compound, space group, method, remark, ΔH_mix relative to SrAu3Ga2 (P6/mmm) and BaAu3Ga2 (P6/mmm) [meV atom⁻¹]
BaSrAu6Ga4, P6/mmm, PBEsol+D3(BJ), doubtful: it includes the strain energy of another functional's geometry, 1.688